Simulation summary

PbAu2F8 (space group I422) by HSE -> volume 18 Å³/atom
Sm2Ti2O5S2 (space group I4/mmm, tetragonal) by HSE (remark: 4f levels left out) -> calculated band gap 1.9 eV [observed: band gap = 2.1 eV]
PbF3 (space group R-3) by r²SCAN -> magnetic moment 0.0 μB/atom
KLiMn2O5 (space group P1, triclinic) by GGA-PBEsol -> volume 11 Å³/atom
VPSe3 (space group Cmc21, orthorhombic) by r²SCAN -> volume 24 Å³/atom
ScNi2P2 (space group I4/mmm) by r²SCAN -> density 5.77 g/cm³, cohesive energy 5.03 eV/atom, states at Fermi level 0.28 per eV per atom
K3Co4O8 (space group P-4, tetragonal) by r2SCAN+U -> formation energy -1.3 eV/atom
YbOsB4 (space group Cmmm, orthorhombic) by r²SCAN -> density 11.28 g/cm³, energy above competing phases -34 meV/atom, cohesive energy 6.39 eV/atom, states at Fermi level 0.41 per eV per atom
W2MnB2 (space group Cmmm, orthorhombic) by r²SCAN -> largest atomic moment 2.81 μB, magnetisation 0.00 T, size of the spin polarisation at Fermi level 0.0 %, lead of parallel spins over the best other order -27 meV per magnetic atom
Ba5Ta4S15 (space group R-3m, rhombohedral) by HSEsol -> formation energy -1.7 eV/atom
Ho2Pd3Sb2 (space group P-4m2) by r²SCAN -> density 10.07 g/cm³, states at Fermi level 0.165 per eV per atom
CaBiF7 (space group Pmmn, orthorhombic) by r²SCAN -> calculated band gap 3.1 eV
Na3AuS2 (space group R-3c) by HSE -> calculated least direct gap 3.94 eV, density 3.88 g/cm³
Zr2GeO6 (space group P-1, triclinic) by GGA-PBE -> density 5.64 g/cm³, energy above competing phases 25 meV/atom, cohesive energy 6.66 eV/atom
IrAu4Zn5 (space group P4/m) by r²SCAN -> formation energy -0.2 eV/atom
ZnFe3O6 (space group R3, rhombohedral) by r2SCAN+U -> largest atomic moment 3.91 μB, magnetisation 0.00 T, lead of parallel spins over the best other order -144 meV per magnetic atom
LaBC3 (space group Pbam) by GGA-PBE -> volume 11 Å³/atom
MnFe2SnS6 (space group P-3m1, trigonal) by r²SCAN -> formation energy -0.6 eV/atom
RhOF (space group P21/c, monoclinic) by r²SCAN -> formation energy -1.3 eV/atom
KTcO(PO4) (space group Pna21, orthorhombic) by r²SCAN (remark: the magnetic order is undecided) -> largest atomic moment 1.51 μB, magnetisation 0.00 T, lead of parallel spins over the best other order -144 meV per magnetic atom
Na2TlGaSe4 (space group I-4) by r2SCAN+rVV10 -> calculated band gap 1.5 eV
K3ReO5 (space group R-3, rhombohedral) by r²SCAN -> volume 22 Å³/atom
Pb2TaMoO6 (space group C2/m) by r2SCAN+U -> magnetic moment 0.0 μB/atom
Mg6Ni3Zn (space group P63/mmc), no spin by r²SCAN -> formation energy 0.0 eV/atom